Simulation summary

| compound | case | functional | remark | result |
|---|---|---|---|---|
| OH-terminated amorphous InGaZnO$_4$ (6.9 OH nm⁻²) | band of the O-H stretch of hydrogen-bonded OH bonded to Ga (one mode per cell) at the reacting site before the step O-HfCl3* + H2O → O-HfCl2(OH)* + HCl (earlier: HfCl4 binds at O-H and loses Cl as HCl), 1.2 nm² cell | rev-vdW-DF2 | not checked against measurements; one small patch, and a learned potential made the glass; other bonds also changed, which the equation doesn't show | I$_{IR}$ per cell (E ⊥ surface) 0.5 km/mol |
| α-cristobalite SiO2(101) with 4.9 single silanols per nm² | band of the Hf-O stretch of OH bonded to Hf (mixed with the motion of the slab's own bonds; one mode per cell) at the reacting site after the step O-HfBr3* + H2O → O-HfBr2(OH)* + HBr (earlier: HfBr4 binds at O-H and loses Br as HBr), 1.6 nm² cell | PBEsol | not checked against measurements; the product may have lower forms; less sure, as it couples to atoms that were held; rough, from few k-points | infrared band strength per cell, summed over the two in-plane axes 15 km/mol |
| hydroxylated monoclinic HfO$_2$($\bar{1}$11) slab carrying 2.3 bridging and 2.3 terminal OH groups per square nanometer | band of the C-H stretch of CH3 bonded to C (the lower in wavenumber of 2 such; one mode per cell) at the reacting site after the step O-H* + AlEt3 → O-AlEt2* + C2H6, 1.3 nm² cell | r2SCAN+rVV10 | not checked against measurements; the product may have lower forms | I$_{IR}$ per cell (E ⊥ surface) 39 km/mol |
| clean Mo(110) | band of the symmetric Mo-C stretch of CH2 bonded to C and two Mo (mixed with the skeletal bend at CH2 bonded to C and three Mo; one mode per cell) at the reacting site after the step Et* → CH2=CH2* + H* (earlier: Et is adsorbed alone), 1.1 nm² cell | rev-vdW-DF2 | not checked against measurements; the product may have lower forms | I$_{IR}$ per cell (E ⊥ surface) 0.0 km/mol |
| β-Si$_3$N$_4$(0001) surface terminated with 6.0 NH$_2$ and 6.0 NH per nm² | band of the rock of NH2 bonded to Si (the highest in wavenumber of 3 such; one mode per cell) at the reacting site after the step N-H* + Hf(NEtMe)4 → N-Hf(NEtMe)3* + HNEtMe, 1.5 nm² cell | PBEsol | not checked against measurements; the product may have lower forms | I$_{IR}$ per cell (E ⊥ surface) 1.9 km/mol |
| clean Ru(0001) | band of the antisymmetric C-H stretch of CH3 bonded to three Ru (one mode per cell) at the reacting site after the step AlMe2(OiPr) → AlMe(OiPr)* + Me*, 1.0 nm² cell | r2SCAN+rVV10 | not checked against measurements; the product may have lower forms | I$_{IR}$ per cell (E ⊥ surface) 0.0 km/mol |
| SH/H-terminated Ge(100)-(2×1) (one of each per dimer, all SH on the same side of the dimer row) | band of the Ge-H stretch of GeH bonded to three Ge (one mode per cell) at the reacting site after the step S-H* + MoO2Cl2 → S-MoO2Cl* + HCl, 1.3 nm² cell | PBEsol | not checked against measurements; the product may have lower forms | I$_{IR}$ per cell (E ⊥ surface) 6.5 km/mol |
| OH-terminated α-Al$_2$O$_3$(0001) with 15.3 bridging OH nm⁻² | band of the antisymmetric Ru-C stretch of CH bonded to two C and Ru (2 modes per cell) at the reacting site after the step O-H* + RuCp2 → O-Ru(C5H5)* + CpH, 1.4 nm² cell | PBEsol | not checked against measurements; the product may have lower forms; less sure, as it couples to atoms that were held | I$_{IR}$ per cell (E ⊥ surface) 1.0 km/mol |
| AlN(10-10), with one NH2 on each top Al and one H on each top N | band of the Mo-O stretch of O bonded to Mo (mixed with the twist of NH2 bonded to Al and Mo; bend of NH bonded to three Al; the lower in wavenumber of 2 such; one mode per cell) at the reacting site after the step N-H* + MoO2Cl2 → N-MoO2Cl* + HCl, 0.9 nm² cell | PBEsol | not checked against measurements; the product may have lower forms | I$_{IR}$ per cell (E ⊥ surface) 28 km/mol |
| bare silicon (001) surface with a 2×1 reconstruction | band of the bend of H bonded to Si and Sn (the lower in wavenumber of 2 such; one mode per cell) at the reacting site after the step SnH4(g) → SnH3* + H* (at neighbouring atoms of two dimers in one row (bare Si and bare Ge)), 2.4 nm² cell | r2SCAN+rVV10 | not checked against measurements; the product may have lower forms; less sure, as it couples to atoms that were held | I$_{IR}$ per cell (E ⊥ surface) 1.8 km/mol |
| hydroxylated h-La$_2$O$_3$(0001) slab carrying 10.0 OH groups per nm² | band of the antisymmetric La-O stretch of OH bonded to three La (mixed with the bend of OH bonded to three La; one mode per cell) at the reacting site before the step O-H* + SiMe3(NMe2) → O-SiMe3* + HNMe2, 1.2 nm² cell | PBEsol | not checked against measurements; one of several forms of this termination; less sure, as it couples to atoms that were held; rough, from few k-points | infrared band strength per cell, summed over the two in-plane axes 94 km/mol |
| GaN(10$\bar{1}$0) fully covered with Ga–NH$_2$ and N–H groups (one adsorbate per top-layer Ga or N) | band of the symmetric Si-C stretch of CH3 bonded to Si (one mode per cell) at the reacting site after the step N-H* + SiMe3(NMe2) → N-SiMe3* + HNMe2, 1.0 nm² cell | PBEsol | not checked against measurements; another conformer than in r2SCAN+rVV10; the product may have lower forms; rough, from few k-points | infrared band strength per cell, summed over the two in-plane axes 5.7 km/mol |